Simulation summary

Rb2KMg3H9 (R-3m) by the RPA on a reaction (on r²SCAN's orbitals, with some energies from r²SCAN) (remark: from its rivals) → mean energy to give off all its H2 by the RPA 1.18 eV per molecule
NaAlH4 (I41/a), reaction: emptying_H2 by the RPA on a reaction (on r²SCAN's orbitals) → mean energy to give off all its H2 by the RPA 0.75 eV per molecule
cubic perovskite potassium magnesium hydride by the RPA on a reaction (on r²SCAN's orbitals) → mean energy to give off all its H2 by the RPA 1.23 eV per molecule
H4Li2Mg (Cmmm), reaction: emptying_H2 by the RPA on a reaction (on r²SCAN's orbitals, with some energies from r²SCAN) (remark: from its rivals) → mean energy to give off all its H2 by the RPA 1.33 eV per molecule